- WMoS3Se (P3m1), -2.25% biaxial strain in the (0001) plane: GFN1-xTB (tight binding) (remark: doubtful: it relaxed to a cell whose proportions differ from the given one's by over 8%) strain energy 11.93 meV per atom, average in-plane stress (σxx + σyy)/2 (tensile > 0) -4.986 GPa
- B2SiTi3 (P63/mmc), (0001) in-plane biaxial strain of -0.8%: CHGNet 0.3.0 (machine-learned potential) strain energy 0.931 meV per atom, average in-plane stress (σxx + σyy)/2 (tensile > 0) -1.673 GPa
- Ba2NbO6Sc (P4/mmm), +1% strain along [110], no Poisson relaxation: DFT (r2SCAN) strain energy 1.082 meV per atom, uniaxial stress (tension positive) 2.944 GPa
- CdZnW2O8 (P2), -1.2% uniaxial strain along [100]: DFT (PBEsol) strain energy 0.757 meV per atom, uniaxial stress (tension positive) -1.533 GPa
- GeSiN2O (Cm), +3% uniaxial strain along [010], other dimensions held: PET-OMAD-S+D3(BJ) (machine-learned potential) strain energy 7.950 meV per atom, uniaxial stress (tension positive) 6.913 GPa
- C3PbSi3Sn (P3m1), (0001) in-plane biaxial strain of +1.6%: r2SCAN+rVV10 strain energy 9.470 meV per atom, average in-plane stress (σxx + σyy)/2 (tensile > 0) 6.154 GPa
- niobium phosphide (NbP) (I41md), (001) in-plane biaxial strain of -0.5%: DFT (PBEsol) strain energy 0.798 meV per atom, average in-plane stress (σxx + σyy)/2 (tensile > 0) -1.633 GPa
- Hf3N4O6Ti3 (Cm), under biaxial strain of +2.4% in the (001) plane, other dimensions fixed: DFT (PBEsol) strain energy 20.00 meV per atom, average in-plane stress (σxx + σyy)/2 (tensile > 0) 10.34 GPa
- C2Nb2Sr (P2/m), (001) in-plane biaxial strain of -1%: PET-OMat-S (machine-learned potential) strain energy 2.197 meV per atom, average in-plane stress (σxx + σyy)/2 (tensile > 0) -2.040 GPa
- Al4BaPbTe8 (P422), (001) in-plane biaxial strain of -1.5%: DFT (PBE) strain energy 2.269 meV per atom, average in-plane stress (σxx + σyy)/2 (tensile > 0) -0.710 GPa
- ordered Ge0.75Si0.25 (P-3m1), +1.6% strain along [0001], no Poisson relaxation: DFT (PBE) strain energy 2.749 meV per atom, uniaxial stress (tension positive) 2.405 GPa
- BaBi2Co2O (P4/mmm), (001) in-plane biaxial strain of -2.25%: MACE-MPA-0 (machine-learned potential) strain energy 7.434 meV per atom, average in-plane stress (σxx + σyy)/2 (tensile > 0) -2.121 GPa
- ordered Sn0.125Si0.875 (Cm), uniaxial strain ε = +1.5% along [100]: DFT (r2SCAN) strain energy 2.220 meV per atom, uniaxial stress (tension positive) 2.191 GPa
- O6PbSnSr2 (C2/m), (001) in-plane biaxial strain of +4.5%: optB88-vdW strain energy 31.52 meV per atom, average in-plane stress (σxx + σyy)/2 (tensile > 0) 7.297 GPa
- SSe2TeZn4 (I-4), uniaxial strain ε = +2.25% along [100]: Stillinger-Weber (force field) strain energy 2.584 meV per atom, uniaxial stress (tension positive) 1.579 GPa
- strontium magnesium molybdate (Sr2MgMoO6) (I4/m), uniaxial strain ε = +1.2% along [100]: DFT (PBEsol) strain energy 1.070 meV per atom, uniaxial stress (tension positive) 2.327 GPa